{"formula": "CsPbBr2Cl", "sg": "P4/mmm", "xc": "DFT (PBE)", "remark": "doubtful: it includes the strain energy of another functional's geometry", "alloy formation enthalpy from the Pm-3m parent compounds CsPbCl3 and CsPbBr3 [meV atom⁻¹]": 1.161}